Computed values

Within PBE, KLiNb2O6 (space group R32) is found to have a volume of 12.4 Å³/atom. ordered Hf0.125Ti0.875N (space group P2/m) ((100) in-plane biaxial strain of -1%) was studied in r²SCAN, where its volume equals 9.7 Å³/atom. N5Sc3Y2 (space group C2/m) ((001) in-plane biaxial strain of +1.5%) was studied in PBEsol, where its volume equals 12.8 Å³/atom. GaN4ScY2 (space group Cm) was studied in PET-OMAD-S+D3(BJ) (machine-learned potential), where its volume equals 12.2 Å³/atom. Within PET-OMAD-S (machine-learned potential), BaCuO4Ti (space group I4mm) (at a pressure of 8 GPa) is found to have a volume of 11.8 Å³/atom. MgS4SeZn4 (space group R3m) ((0001) in-plane biaxial strain of +1.2%) was studied in PBEsol, where its volume equals 20.8 Å³/atom. Within PBE+D3(BJ), In5Ga3Se6S2 (space group P3m1) (+1.6% uniaxial strain along [0001]) is found to have a volume of 27.1 Å³/atom. ordered Mg0.5Zn0.5O (space group P3m1) was studied in PET-OMAD-S+D3(BJ) (machine-learned potential), where its volume equals 11.6 Å³/atom.